Computed values

1. monoclinic HfO2 (P21/c), Ca on Hf's site next to Sn on Hf's site: r²SCAN (remark: some electrons of Ca_Hf–Sn_Hf(-4) may be the host's own) binding energy (energy cost of separating the pair) for (Ca(Hf)-Sn(Hf)) (q = -4) from Ca(Hf) (q = -2) + Sn(Hf) (q = -2) -0.64 eV